## Y₂FeIr₄P₃ in C222, Ru incorporated on the Ir sublattice (Ru(Ir)) (site 2 of 3), 1 in 12
PBEsol+DMFT results
largest long-lived d-shell local moment in the paramagnetic state: 2.166 μB
largest equal-time local magnetic moment of any d shell: 2.487 μB

## NdFe₂Si₂ in I4/mmm
PBEsol+DMFT results
largest long-lived d-shell local moment in the paramagnetic state: 0.328 μB
largest equal-time local magnetic moment of any d shell: 1.718 μB
mass enhancement factor: 1.377